| compound | space group | case | functional | remark | result |
|---|---|---|---|---|---|
| LaO2 | #38 | (010) surface, 5.6 Å film | DFT-HSE06 | - | calculated minimum direct energy gap 4.037 eV |
| WMoIrAg | #25 | neutral Mo_W (next to 6 Ag, 2 Ir and 4 W), 32-atom cell, from the pure elements | DFT-PBEsol | - | defect formation enthalpy ΔHf -0.26 eV |
| TaNb4Ga3 | #140 | - | DFT-PBEsol | - | DOS within ~0.4 eV of EF 0.678 states/eV per atom |
| Fe2Co2Al | #166 | (10-11) surface, 9.9 Å film | DFT-PBEsol | - | surface energy σ 3.10 J m-2 |
| Nb6MoRu | #139 | Au_Ru, 1 in 4 | DFT-r2SCAN | - | substitutional energy 1.03 eV |
| Ti4Cu3Al | #99 | Mo_Ti (site 2 of 4), 1 in 16 | r2SCAN+SOC | - | DOS within ~0.4 eV of EF 0.585 states/eV per atom |
| high-pressure clinoenstatite (MgSiO3) | - | B_Si, 1 in 8 | DFT-PBEsol | - | net spin magnetization integrated over the cell 1 Bohr magnetons; largest local spin magnetic moment μ_spin 0.441 Bohr magnetons |
| AlB2-type YB2 | - | Ta_Y, 1 in 8 | DFT-r2SCAN | - | reflectance at 589 nm 35.26 %; real refractive index (589 nm) 2.995; optical extinction coefficient at a wavelength of 589 nm 1.596; real refractive index (193 nm) 2.265; optical extinction coefficient at a wavelength of 193 nm 1.628 |
| V2WMoTe8 | #25 | - | rVV10 | doubtful: the average over energy may be far from the value at the Fermi level itself, and can even change the other way | DOS spin polarization near EF -18.00 % |
| MnAgZn | #129 | (110) surface, 3.9 Å film | r2SCAN+rVV10 | - | DOS within ~0.2 eV of EF 0.824 states/eV per atom |
| Y2RhSi2 | #12 | (010) surface, 8.3 Å film | DFT-r2SCAN | - | mean nearest-neighbor separation 2.584 angstrom; distance between the top and bottom atomic planes of the slab 6.508 angstrom; min. internuclear distance 2.298 angstrom |
| In3AsSSe2 | Pmn21 | (100) surface, 10.3 Å film | HISS | doubtful: it includes the strain energy of another functional's geometry | surface energy σ 0.42 J m-2 |
| SnTe5 | - | slab cut parallel to the (100) plane, about 11 Å thick | DFT-HSE06 | - | electron work function 5.18 eV |
| Y2RhPd | #225 | (110) surface, 7.3 Å film | DFT-HSE06 | doubtful | DOS within ~0.2 eV of EF 0.625 states/eV per atom |
| Zr2Nb2Pd | #139 | neutral Va_Zr, 25-atom cell | mBEEF | - | DOS within ~0.4 eV of EF 0.926 states/eV per atom |
| Sc3Pd2 | #123 | (110) surface, 9.2 Å film | SevenNet-l3i5 (machine-learned potential) | - | surface energy σ 0.91 J m-2 |